Calculated properties

Formula, Symmetry, System, measured, Theory, Remark, WF [eV]
V4InGaC2, "P-6m2, hexagonal", "(11-20) surface plane, 5.9 Å thick film", -, GGA-PBEsol, -, 3.9
ZrFe4Si2, P42/mnm, "(100) surface, 10.3 Å film", -, LDA, -, 4.7
CaFeCoC2, I-4m2, "(100) surface, 10.2 Å film", -, LDA, -, 4.2
NbAlC, "P4/nmm, tetragonal", "(110) surface plane, 6.6 Å thick film", -, r²SCAN+rVV10, -, 3.9
TiW8, "I4/mmm, tetragonal", "(100) surface plane, 9.5 Å thick film", -, r²SCAN, -, 4.3
Sr2Rh, "Fm-3m, cubic", "(311) surface plane, 10.9 Å thick film", -, HSE, "doubtful: the cells may differ in a second way, such as a distortion that only some of them made, so their differences needn't come from the stated change", 2.5
NiAu2In, -, "(100) film, about 8 Å thick ({110} on the underlying tetragonal axes), with Sn for the outermost In", -, GGA-PBEsol, -, 4.8
ZrIn2, I41/amd, "(001) surface, 20.3 Å film", -, r²SCAN+SOC, -, 3.8
La4N2SSe2, "C2/m, monoclinic", "(010) surface plane, 6.0 Å thick film", -, GGA-PBEsol, -, 3.2
TiVFeCo, "F-43m, cubic", "(110) surface plane, 8.2 Å thick film", -, BEEF-vdW, -, 4.6
WMnFeAl, F-43m, "(110) surface, 10.3 Å film", -, LDA, doubtful, 5.1
Y5CuGa4, "P4/mmm, tetragonal", "(101) surface plane, 3.4 Å thick film", -, HSE, -, 3.5
HfGe2, "P6222, hexagonal", "(0001) surface plane, 16.3 Å thick film", -, GGA-PBEsol, -, 3.9
Ti4NbRu5, "P4/mmm, tetragonal", "(110) surface plane, 4.3 Å thick film", -, HSE, -, 4.4
Fe2Al, "I41/amd, tetragonal", "(001) surface plane, 5.6 Å thick film", -, GAM, -, 4.3
HfNbMnCo, "F-43m, cubic", "(110) surface plane, 4.3 Å thick film", -, HSE, -, 4.2
CaYPt2, "P4/mmm, tetragonal", "(110) surface plane, 7.3 Å thick film", -, MS-PBEl, -, 3.2
LaFeAl4, "Pmma, orthorhombic", "(001) surface plane, 20.7 Å thick film", -, optPBE-vdW, -, 3.2
K2NbCl6, P-3m1, "(10-10) surface, 11.9 Å film", -, HSE, -, 3.7
NiCu, -, "(001) surface slab, film thickness ca. 8 Å, Miller–Bravais indices {10-11} in the hexagonal parent, Pt substitution at the outermost Cu positions", -, vdW-DF-cx, "doubtful: the cells may differ in a second way, such as a distortion that only some of them made, so their differences needn't come from the stated change", 5.5
Y3RhGa3Sn2, P-62m, "(10-10) surface, 6.2 Å film", -, r²SCAN, -, 3.7
WV3Se8, Cm, "sheet, 1 layer", -, rVV10, -, 5.6
CaZnPb, -, "(10-10) surface slab, ca. 12 Å thick, outermost zinc exchanged for gallium", -, GGA-PBEsol, -, 4.5
Rh, R-3m, "(0001) surface, 19.6 Å film", "Rh (phase not stated): work function = 4.8 eV (polycrystal, from Richardson plot, thermionic emission)", r²SCAN, -, 5.1
Ti3MoCo2Si3, "Amm2, orthorhombic", "(010) surface plane, 16.1 Å thick film", -, GGA-PBEsol, -, 4.2
NbMn2S6, -, "As_S (next to 1 Mn and 2 Nb) in a sheet, 1-in-18 replacement", -, r²SCAN, -, 5.5
Ta2Ru, "I4/mmm, tetragonal", "(001) surface plane, 9.7 Å thick film", -, HSE, -, 4.2
LaNiGa, P63/mmc, "(11-20) surface, 8.5 Å film", -, LDA, -, 3.8
La2CuSn6, "Amm2, orthorhombic", "(010) surface plane, 8.9 Å thick film", -, MS-PBEl, -, 3.8
CsCl-type ScZn, -, "(110) surface plane, 7.0 Å thick film", -, HSE, -, 4.0
Y3PTe2, "P-3m1, trigonal", "(10-10) surface plane, 14.3 Å thick film", -, AM05, -, 2.8
Sr2Rh3Sb4, "Fmmm, orthorhombic", "(001) surface plane, 13.3 Å thick film", -, vdW-DF3-opt2, -, 3.8